* Ba2 Bi1 Nb1 O6 [C2/c], Sr_{Ba} (site 2 of 2), 1/8 substitution: PET-OMat-S+D3(BJ) (machine-learned potential) substitution energy 0.01 eV
* Mg2 Si1 [P-62m], As_{Si} (site 2 of 2), 1/18 substitution: PBEsol density of states within about 0.4 eV of the Fermi level 0.238 states/eV per atom
* (110)-oriented Cr1 Ge1 O4 surface [I4_1md], 4.4 Å thick: BEEF-vdW ionization potential 6.89 eV
* Bi2S3 [R-3c], (0001) surface, 6.2 Å film: SevenNet-l3i5 (machine-learned potential) surface energy 0.27 J/m²
* Ba1 Ir1 S2 [Cmcm]: PBEsol density of states within about 0.4 eV of the Fermi level 0.455 states/eV per atom, highest zone-centre vibration of the computed cell 401.9 cm⁻¹
* (100)-oriented Cs2 F5 Mo1 O1 surface [I4mm], 12.9 Å thick: HSEsol net moment 0.11 μB per atom
* Bi1 Hf1 Te1 [R-3m], sheet, 4-layer: rev-vdW-DF2 work function 4.96 eV
* Cd1 Mg2 O4 Zn1 [P-4m2], Ag_{Zn}, 1/8 substitution: HSE06 (remark: doubtful: it includes the strain energy of another functional's geometry) substitution energy 4.39 eV
* Al10 Cu2 Pt3 [C2/m], neutral Al_{Pt} (site 1 of 2), 45-site supercell, all Δμ = 0 relative to the elemental phases: rVV10 (remark: doubtful: it includes the strain energy of another functional's geometry) defect formation energy 2.79 eV
* Ca6Sn2O [Fm-3m]: TASK (remark: doubtful) hole mass (harmonic mean over directions) 0.769 m_e
* Sc8SiAs3Te4 [R-3m]: v2-sregTM density of states within about 0.4 eV of the Fermi level 0.408 states/eV per atom
* ScZrFeSi2 [C2/m]: HSE12s volume 15.8 Å³ per atom
* Fe2 Ir3 [R-3m]: SevenNet-l3i5 (machine-learned potential) energy of formation 0.05 eV per atom
* Cl6 Na2 Sc1 Tl1 [R3], neutral Sc_{Tl}, 40-site supercell: mBEEF net spin moment of the cell 2 μB, largest spin moment on one atom 0.717 μB
* (010)-oriented Au2 Bi2 Sn1 surface [P2_1/m], 8.6 Å thick: r2SCAN+SOC (remark: doubtful: it includes the strain energy of another functional's geometry) surface energy 0.35 J/m²
* Ba1 Se4 Sn2 Sr1 [P2/m], I_{Se} (next to 1 Ba, 3 Sn and 2 Sr), 1/16 substitution: r2SCAN-L (remark: doubtful: it includes the strain energy of another functional's geometry) substitution energy 0.90 eV
* Al8PAs5Sb2 [Cm], neutral Al vacancy (site 1 of 8), 32-atom cell: PBEsol mean outward shift of the defect site's first shell of neighbours -0.327 Å, largest shift of a host atom 0.923 Å
* C1 Hf1 Te1 Zr1 [P6_3mc], neutral v_{Te}, 32-site supercell: r2SCAN+SOC density of states within about 0.4 eV of the Fermi level 0.307 states/eV per atom
* Al11 Nb1 Ti4 [P4mm]: PBEsol density of states within about 0.4 eV of the Fermi level 0.436 states/eV per atom
* (110)-oriented F6 K2 Ni1 surface [Fm-3m], 5.7 Å thick: HSE06 surface energy 0.18 J/m²
* (001)-oriented In6 Rh5 surface [Immm], 13.6 Å thick: HSE06 (remark: doubtful: it includes the strain energy of another functional's geometry) surface energy 1.16 J/m²
* LiNbO3-type ZnTiO3: evGW0@r2SCAN calculated widest gap near the Fermi level 5.451 eV, calculated gap between filled and empty levels 5.451 eV [experiment: ZnTiO3 (R-3): band gap 3.06 eV]
* L12 TaRh3, Al_{Rh}, 3.7% Al doping: optB88-vdW density of states within about 0.4 eV of the Fermi level 0.560 states/eV per atom
* Co1 Ni1 [P-6m2]: OFR2 net moment 1.18 μB per atom [experiment: Co0.5Ni0.5 (alloy, Fm-3m): saturation moment per atom 1.14 μB]
* N1 O2 Zr6 [Pnnm], neutral N_{i}, 36-site supercell: r2SCAN+D3(BJ)-ATM density of states within about 0.4 eV of the Fermi level 0.494 states/eV per atom
* Fe5Sb3As [Imm2]: HSE06 net moment 1.50 μB per atom
* (11-20)-oriented As2 Hf1 P2 Ti3 surface [P3m1], 8.9 Å thick: PBEsol density of states within about 0.2 eV of the Fermi level 0.636 states/eV per atom
* (10-10)-oriented Ni2 Si1 surface [P-62m], 16.6 Å thick: PBEsol work function 5.05 eV [experiment: Ni2 Si1 (Pnma): work function 4.79 eV (polycrystal)]
* Fe13 Ge3 [Pm-3m], Zn_{Ge}, 1/6 substitution: r2SCAN+rVV10 substitution energy 0.28 eV
* In3 Mg2 Rh1 [Pmma], neutral N_{i}, 24-site supercell: PBEsol density of states within about 0.4 eV of the Fermi level 0.328 states/eV per atom
* Br2 Cl4 K1 Mo1 Rb1 [C2]: LDA net moment 0.22 μB per atom
* Al2Se3 [P3m1], neutral Al interstitial, 45-atom cell, Se-rich: rVV10 defect formation energy 3.88 eV